Calculated properties

Within DFT (PBEsol), monoclinic FeMn2Te4 [C2/m] is found to have an avg. NN distance at the Mn site (7 neighbors) of 2.696 Å.